Crystal  Case  Method  Mean count of surface attachment bonds [per molecule]  Bond length ⟨r(O_mol–Ti_surf)⟩ [Å]
bare tetragonal SrTiO3(001), TiO2-ended  ordered monolayer of the carboxylic acid C7H6O2 (R-COOH → RCOO* + H*, R = phenyl, H* on a surface anion), packing density 4.95 molecules/nm², 3 per supercell  rev-vdW-DF2  1.33  1.99